Crystal & Symmetry & System & Functional & Remark & Result \\
\hline
alpha-quartz germania & P3121 & Ca_i, at the global minimum of its migration energy profile & HSE06 & not checked against measurements & lowest principal value of the elastic dipole tensor for q = +2, EF = E_VBM (positive = expansive) -0.8 eV; middle principal elastic dipole moment at charge +2, Fermi level at VBM (sign convention: positive expands the crystal) 3.1 eV; largest principal value of the elastic dipole tensor in charge state +2 with the Fermi level at the VBM (positive for lattice expansion) 8.0 eV \\
sapphire (aluminum oxide) & - & Y_Al–Zn_Al center, lowest-energy configuration for each charge state & r2SCAN & the supercell may bias an open shell's anisotropy; not checked against measurements & lowest principal value of the elastic dipole tensor for q = +1, EF = E_VBM (positive = expansive) 24.7 eV; middle principal elastic dipole moment at charge +1, Fermi level at VBM (sign convention: positive expands the crystal) 27.7 eV; largest principal value of the elastic dipole tensor in charge state +1 with the Fermi level at the VBM (positive for lattice expansion) 30.4 eV \\
zinc-blende ZnS & F-43m & Au_Zn, lowest-energy configuration for each charge state & DD-r2SCAN & the spin is unsure; not checked against measurements & lowest principal value of the elastic dipole tensor for q = +1, EF = E_VBM (positive = expansive) 1.5 eV; middle principal elastic dipole moment at charge +1, Fermi level at VBM (sign convention: positive expands the crystal) 2.1 eV; largest principal value of the elastic dipole tensor in charge state +1 with the Fermi level at the VBM (positive for lattice expansion) 7.7 eV \\
4H-silicon carbide & - & Mg_Si–N_C center, lowest-energy configuration for each charge state & DD-r2SCAN & not checked against measurements & algebraically smallest eigenvalue of Pij, the elastic dipole tensor, in the 0 charge state (positive if the crystal expands) 2.5 eV; intermediate eigenvalue of the elastic dipole tensor in charge state 0 (positive for lattice expansion) 5.5 eV; largest principal value of the elastic dipole tensor in charge state 0 (positive for lattice expansion) 10.5 eV \\